Simulation summary

In2GeTe [No. 115], nonmagnetic calculation by r2SCAN+rVV10 → theoretical density 5.55 g/cm^3, cohesive energy 3.17 eV atom⁻¹